With DFT (r2SCAN), we obtain for K2ScSi4O10F [I4/m] a me* (DOS) of 0.54 m_e, an effective density of states for electrons at T = 300 K of 9.9e+18 cm^-3, an energy separation to the next conduction band of 0.39 eV, a hole effective mass mp* of 3.8 m_e, a hole density-of-states effective mass of 4.8 m_e and a 300 K effective density of valence-band states NV of 2.6e+20 cm^-3.
With r²SCAN+U, we obtain for NiCr2TiO6 [R3] an elastic constant C15 of 4.5 GPa.
With DFT (r2SCAN), we obtain for MgAl2 [P63/mmc] a bare plasma frequency ωpl of 6.13 eV, a root-mean-square Fermi velocity of 9.01 ×10⁵ m/s, a ρ0 × λ of 12.4 ×10⁻¹⁶ Ω m², an ωp,min of 5.77 eV, a largest principal plasma frequency of 6.30 eV and a resistivity × MFP along the best axis of 11.8 ×10⁻¹⁶ Ω m².
Calculations on Ag3ZnF7 [Cm] with DFT (r2SCAN) yield a Curie-Weiss temperature θCW of -72 K.